rock-salt KCl (Fm-3m)
functional: PBE
average electronic part of the relative permittivity: 2.285
long-wavelength index of refraction (isotropic average): 1.512
double refraction (n_e − n_o): 0.000
observed: electronic permittivity 2.19 (NaCl type, optical frequency), refractive index 1.49 (at 1064 nm)